Sr₄Pd₅As₃ in P6̄m2, no. 187 | Meep, on r²SCAN | wire-grid PER at 248 nm 19.9 dB | transmission of the wire grid at 248 nm 43 %
Sc₃RuAg₂ in Cmmm, no. 65 | Meep, on r²SCAN | wire-grid PER at 248 nm 24.5 dB | transmission of the wire grid at 248 nm 46 %